Calculated properties

amorphous TiO2 film surface with an areal OH density of 4.1/nm², H2O adsorbed on a full inhibitor layer of bis(dimethylamino)dimethylsilane (bound by SiMe2(NMe2)2 + H* → SiC4H12N* + C2H7N; 2.0 per nm²), 1.46 nm² cell by r2SCAN+rVV10 (remark: one patch of a glass that a learned potential made) => change in the cell's dipole moment on adsorption (positive if its positive end points outward) 0.03 e Å, zero-point correction to the adsorption energy 0.12 eV, harmonic entropy of adsorption (250 °C, 1 bar) -157 J/(mol K)
amorphous Al2O3 film surface with an areal OH density of 7.2/nm², acetic acid adsorbed, 1.11 nm² cell by r2SCAN+rVV10 (remark: includes a surface proton's move; one patch of a glass that a learned potential made; the slab has a lower form) => change in the cell's dipole moment on adsorption (positive if its positive end points outward) 0.39 e Å, zero-point correction to the adsorption energy 0.02 eV, harmonic entropy of adsorption (250 °C, 1 bar) -194 J/(mol K)
bare Cu(111), thiophene adsorbed, 0.88 nm² cell by r2SCAN+rVV10 => change in the cell's dipole moment on adsorption (positive if its positive end points outward) 0.48 e Å, change in work function on adsorption -0.96 eV, zero-point correction to the adsorption energy 0.00 eV, harmonic entropy of adsorption (250 °C, 1 bar) -146 J/(mol K)
NH2/NH3-terminated AlN(0001), with NH2 on 3/4 and NH3 on 1/4 of the topmost Al atoms, bis(cyclopentadienyl)ruthenium adsorbed, 1.00 nm² cell by r2SCAN+rVV10 (remark: the polar slab has an unscreened field) => change in the cell's dipole moment on adsorption (positive if its positive end points outward) -0.10 e Å, zero-point correction to the adsorption energy 0.02 eV, harmonic entropy of adsorption (250 °C, 1 bar) -158 J/(mol K)
amorphous HfO2 with 6.7 OH per nm², PCl3 adsorbed, 1.19 nm² cell by r2SCAN+rVV10 (remark: one patch of a glass that a learned potential made) => change in the cell's dipole moment on adsorption (positive if its positive end points outward) -0.16 e Å, zero-point correction to the adsorption energy 0.01 eV, harmonic entropy of adsorption (250 °C, 1 bar) -158 J/(mol K)
clean germanium (100) surface with p(2×2) ordering of buckled dimers, BCl3 adsorbed, 1.28 nm² cell by r2SCAN+rVV10 (remark: the adsorbed molecule has a nearly broken bond) => change in the cell's dipole moment on adsorption (positive if its positive end points outward) -0.37 e Å, zero-point correction to the adsorption energy -0.02 eV, harmonic entropy of adsorption (250 °C, 1 bar) -148 J/(mol K)
Pt(111) (clean surface), bis(cyclopentadienyl)ruthenium adsorbed, 1.07 nm² cell by r2SCAN+rVV10 (remark: crowded by its periodic images; its electronic state is in doubt; the adsorbed molecule has a nearly broken bond) => change in the cell's dipole moment on adsorption (positive if its positive end points outward) 1.10 e Å, change in work function on adsorption -1.87 eV, zero-point correction to the adsorption energy -0.03 eV, harmonic entropy of adsorption (250 °C, 1 bar) -194 J/(mol K)
SiOCH, modeled as methylated amorphous SiO2 with 2.8 Si-CH3 and 1.4 OH per nm², pentakis(dimethylamido)tantalum adsorbed, 1.45 nm² cell by r2SCAN+rVV10 (remark: one patch of a glass that a learned potential made; the slab may have a lower form) => change in the cell's dipole moment on adsorption (positive if its positive end points outward) 0.24 e Å, zero-point correction to the adsorption energy 0.06 eV, harmonic entropy of adsorption (250 °C, 1 bar) -226 J/(mol K)
native copper oxide modeled as Cu2O(100) with 5.6 bridging OH nm⁻², tetrakis(dimethylamido)zirconium adsorbed, 1.43 nm² cell by r2SCAN+rVV10 (remark: includes a rearrangement of the surface) => change in the cell's dipole moment on adsorption (positive if its positive end points outward) 0.21 e Å, zero-point correction to the adsorption energy 0.12 eV, harmonic entropy of adsorption (250 °C, 1 bar) -292 J/(mol K)
hydroxylated monoclinic ZrO2(-111), with 4.5 bridging OH per nm², carrying the product of O-H* + RuCp2 → O-Ru(C5H5)* + CpH, H2 adsorbed, 1.33 nm² cell by r2SCAN+rVV10 (remark: the precursor's own reaction is doubtful) => change in the cell's dipole moment on adsorption (positive if its positive end points outward) 0.02 e Å, zero-point correction to the adsorption energy 0.08 eV, harmonic entropy of adsorption (250 °C, 1 bar) -87 J/(mol K)
β-Si3N4(0001) slab carrying 6.0 OH and 6.0 NH surface groups per nm², dicarbonyl(cyclopentadienyl)(ethyl)ruthenium adsorbed, 1.50 nm² cell by r2SCAN+rVV10 (remark: the slab has a lower form) => change in the cell's dipole moment on adsorption (positive if its positive end points outward) 0.58 e Å, zero-point correction to the adsorption energy 0.01 eV, harmonic entropy of adsorption (250 °C, 1 bar) -184 J/(mol K)
amorphous WO3 with 4.1 OH per nm² (a model of tungsten's native oxide), bis(2,4-dimethylpentadienyl)ruthenium adsorbed, 1.46 nm² cell by r2SCAN+rVV10 (remark: one patch of a glass that a learned potential made) => change in the cell's dipole moment on adsorption (positive if its positive end points outward) 0.88 e Å, zero-point correction to the adsorption energy 0.06 eV, harmonic entropy of adsorption (250 °C, 1 bar) -191 J/(mol K)
amorphous Ta2O5 film surface with an areal OH density of 4.7/nm², tricarbonyl(2,3-dimethylbutadiene)ruthenium adsorbed, 1.27 nm² cell by r2SCAN+rVV10 (remark: one patch of a glass that a learned potential made; the slab has a lower form) => change in the cell's dipole moment on adsorption (positive if its positive end points outward) -0.33 e Å, zero-point correction to the adsorption energy 0.03 eV, harmonic entropy of adsorption (250 °C, 1 bar) -198 J/(mol K)
clean (100)-oriented TiN surface, (1-ethyl-1,4-cyclohexadiene)(ethylbenzene)ruthenium adsorbed, 1.16 nm² cell by r2SCAN+rVV10 (remark: a lower, reacted state exists; crowded by its periodic images) => change in the cell's dipole moment on adsorption (positive if its positive end points outward) 0.21 e Å, change in work function on adsorption -0.35 eV, zero-point correction to the adsorption energy -0.02 eV, harmonic entropy of adsorption (250 °C, 1 bar) -197 J/(mol K)
W(110) (clean surface), NH3 adsorbed on a full inhibitor layer of bis(dimethylamino)dimethylsilane (bound by SiMe2(NMe2)2 → SiC4H12N* + C2H6N*; 1.3 per nm²), 1.48 nm² cell by r2SCAN+rVV10 => change in the cell's dipole moment on adsorption (positive if its positive end points outward) 0.14 e Å, change in work function on adsorption -0.17 eV, zero-point correction to the adsorption energy 0.14 eV
amorphous MoO3 with 4.1 OH per nm² (a model of molybdenum's native oxide), bis(2,4-dimethylpentadienyl)ruthenium adsorbed, 1.46 nm² cell by r2SCAN+rVV10 (remark: a structure isn't fully relaxed; includes a surface proton's move; its electronic state is in doubt; one patch of a glass that a learned potential made) => change in the cell's dipole moment on adsorption (positive if its positive end points outward) 1.95 e Å
Cl-terminated Si0.5Ge0.5(100)-(2×1) (one Cl per dimer atom), Ge2H6 adsorbed, 1.22 nm² cell by r2SCAN+rVV10 (remark: a lower, reacted state exists; one random arrangement of the alloy) => change in the cell's dipole moment on adsorption (positive if its positive end points outward) -0.03 e Å, zero-point correction to the adsorption energy 0.02 eV, harmonic entropy of adsorption (250 °C, 1 bar) -139 J/(mol K)
clean CoSi2(111) terminated by a Si-Co-Si trilayer, butanethiol adsorbed, 1.10 nm² cell by r2SCAN+rVV10 => change in the cell's dipole moment on adsorption (positive if its positive end points outward) 0.59 e Å, change in work function on adsorption -0.96 eV, zero-point correction to the adsorption energy 0.04 eV, harmonic entropy of adsorption (250 °C, 1 bar) -185 J/(mol K)
w-CoO(0001) with a bridging OH density of 5.7 × 10¹⁴ cm⁻² (Co native oxide model), acetic acid adsorbed, 1.40 nm² cell by r2SCAN+rVV10 => change in the cell's dipole moment on adsorption (positive if its positive end points outward) -0.03 e Å, zero-point correction to the adsorption energy 0.02 eV, harmonic entropy of adsorption (250 °C, 1 bar) -174 J/(mol K)
hydroxylated wurtzite ZnO(0001), with 5.6 bridging OH per nm², aniline adsorbed, 1.08 nm² cell by r2SCAN+rVV10 (remark: includes a rearrangement of the surface; the polar slab has an unscreened field) => change in the cell's dipole moment on adsorption (positive if its positive end points outward) -0.18 e Å, zero-point correction to the adsorption energy 0.07 eV, harmonic entropy of adsorption (250 °C, 1 bar) -196 J/(mol K)
bare Mo(110), bis(cyclopentadienyl)dihydridomolybdenum adsorbed, 1.12 nm² cell by r2SCAN+rVV10 (remark: the adsorbed molecule has a nearly broken bond) => change in the cell's dipole moment on adsorption (positive if its positive end points outward) 0.69 e Å, change in work function on adsorption -1.16 eV, zero-point correction to the adsorption energy -0.20 eV, harmonic entropy of adsorption (250 °C, 1 bar) -198 J/(mol K)
bare Ru(0001), diethyl sulfide adsorbed, 1.01 nm² cell by r2SCAN+rVV10 => change in the cell's dipole moment on adsorption (positive if its positive end points outward) 0.79 e Å, change in work function on adsorption -1.42 eV, zero-point correction to the adsorption energy 0.00 eV, harmonic entropy of adsorption (250 °C, 1 bar) -173 J/(mol K)